First-principles data

crystal	symmetry	functional	volume [Å³ per atom]
Ba2IrO4	I4/mmm	hybrid DFT (HSE06)	15